Simulation summary

* H-terminated Si(001)-(2×1) apart from the reaction site, with one subsurface Ge atom directly below the reaction site, reaction Si2H6(g) → SiH3* + SiH3* (dissociative adsorption) at the two atoms of one dimer (bare Si and bare Si), cell cross-section 2.36 nm² parallel to the surface: transition-state theory on ωB97M-V//r2SCAN+rVV10 with a CCSD(T) cluster correction (remark: r2SCAN+rVV10 missed its lab check on barriers) lg(r/s⁻¹) per free surface site, gas → TS, 1 Torr, 400 °C 0.5, lg(r/s⁻¹) per free surface site, gas → TS, 1 Torr, 600 °C 0.8, lg(r/s⁻¹) per free surface site, gas → TS, 1 Torr, 800 °C 1.0, lg(r/s⁻¹) per free surface site, gas → TS, 1 Torr, 1000 °C 1.2, log10(k/s⁻¹) from the adsorbed state at 400 °C 8.3, log10(k/s⁻¹) from the adsorbed state at 600 °C 9.2
* interstitial H near the interface of nitrided SiO2 on the polar faces of 4H-SiC, 1.2 Å into the amorphous SiO2 from interface 2, the C face, (000-1), of 4H-SiC against nitrided SiO2, bonded to 1 N at charge +1, bonded to 1 O at charge -1: HSE06 (remark: one site in one model; a metastable level; the H stays a proton, with its electrons on the stack's own atoms; this method missed its lab check) vertical 0-to--1 level measured from the valence band maximum of 4H-SiC 2.78 eV, relaxation energy after the vertical transition from charge 0 to -1 0.93 eV, vertical -1-to-0 level measured from the valence band maximum of 4H-SiC 0.83 eV, relaxation energy after the vertical transition from charge -1 to 0 1.03 eV, ΔQ (0/-1) 2.5 amu^½ Å
* amorphous In-Ga-Zn oxide (In:Ga:Zn = 3:1:2), O atom (bonded to 3 In and 1 Ga; to 2 In and 1 Zn without the defect; 3.95 Å from the defect) at interstitial H (charge -1; as a hydroxyl; nearest metals In at 2.6 Å, In at 2.7 Å, In at 3.0 Å, In at 3.0 Å and In at 3.1 Å): r²SCAN (remark: such values missed their lab check; a learned potential made the glass; the structure isn't a minimum in HSE06; it may ionize in a larger cell; metals trap two of the electrons, and in HSE06 such forms are almost never as stable as charge +1; includes a lasting rearrangement of the glass) ¹⁷O QCC (C_Q) -3.00 MHz, quadrupolar asymmetry 0.87
* 3C polytype of SiC (F-43m) with aluminum substituting for 6.25% of the silicon at a dopant density of 3.0×10²¹ cm⁻³, regularly spaced neutral dopants, constrained to the pristine r2SCAN cell: r²SCAN (remark: not checked against measurements) (E_VBM − E_F)_SOC − (E_VBM − E_F)_noSOC for the rigid-band pristine host with the same number of holes 0.005 eV
* the reaction CH2NH* → CH2* + NH* on Si-terminated C49-TiSi2(021) (axes a < c < b): harmonic transition-state theory on optB88-vdW//rev-vdW-DF2 (remark: the same calculation in rev-vdW-DF2 missed its lab check on barriers; the surface itself rearranges) log10 k_f(200 °C) in s⁻¹ 5.6, log10 k_f(300 °C) in s⁻¹ 7.0, log10 k_f(400 °C) in s⁻¹ 8.0
* amorphous InGaZnO_x (In/Ga/Zn molar ratio 1/3/6), Zn atom (bonded to 4 O; to 5 O without the defect; 2.49 Å from the defect) at an O vacancy (charge 0; the missing O was bonded to 1 Ga and 3 Zn; nearest metals Zn at 2.1 Å, Zn at 2.1 Å, Zn at 2.5 Å, Ga at 2.6 Å and Ga at 3.1 Å): r²SCAN (remark: not checked against measurements; a learned potential made the glass; with the core hole its sign may differ) initial-state Zn 1s core-level shift (CLS) from the mean Zn binding energy in the defect-free film 0.42 eV, initial-state chemical shift of the Zn 1s XPS binding energy from the same atom's defect-free value 0.13 eV
* F⁻ attack on a Ge(SiH3)2F-SiH3 cluster representing SiGe with Ge–Si bond rupture in aqueous medium, 3 additional explicit water molecules, 1 M etchant, direct pathway without adduct formation: r2SCAN-D4/SMD//B3LYP-D4 (remark: this method missed its lab check) G_rel of the reactant complex (RC) at 25 °C, with the infinitely separated reactants set to zero 24.4 kJ/mol, Gibbs energy of the transition state relative to the separated reactants (Ge-F forms, Ge-O forms, Ge-Si breaks and H transfer, 25 °C) 135.9 kJ/mol, ΔG of the product complex vs. separated reactants (25 °C) 7.7 kJ/mol
* polar orthorhombic (Pca21) ZrO2 with Ge on 9.38% of the cation sites, unstressed, disorder represented by a single Zr29Ge3O64 quasirandom cell: PBEsol ε_r^S (static, mean) 30.7, ε_11^S (static, a = long axis) 21.6, static dielectric constant along b at fixed strain 33.7, static dielectric constant parallel to the polarization axis c at constant strain 36.9
* gas-phase oxidative addition Ru(dmbd)(CO)2 + H2 → RuH2(dmbd)(CO)2, dmbd: 2,3-dimethylbutadiene: ωB97X-D3(BJ) S(TS) − ΣS(isolated starting reactants) at 298 K and 1 bar for step 2 of 2 on the singlet path -139.1 J/(mol K), ΔZPVE (TS minus isolated reactants, singlet PES, step 2 of 2) 14.1 kJ/mol
* clean Co(0001), reaction Ru(EtCp)2 → C14H17Ru* + H* (by C-H scission; Ru(EtCp)2 = bis(ethylcyclopentadienyl)ruthenium), cell footprint 0.84 nm²: r2SCAN+rVV10 (remark: not checked against measurements) reaction energy from the separated reactants to the adsorbed products -1.51 eV
* the Cu vacancy on fcc Cu(100), in a larger cell of 175 sites, ideal cut: r²SCAN (remark: not checked against measurements) bulk-referenced formation energy 0.54 eV
* interstitial H near the Si3N4/GaN interfaces on both polar faces, 5.4 Å into the GaN from interface 2, the N face, (000-1), of GaN against Si3N4, bonded to 1 Ga + 1 N at charge +1, bonded to 3 Ga at charge -1: TASK (remark: one site in one model; one charge is only metastable; the H stays a proton, with its electrons on the stack's own atoms; the same calculation in HSE06 missed its lab check) (+1/0) charge transition level above the VBM of GaN 3.36 eV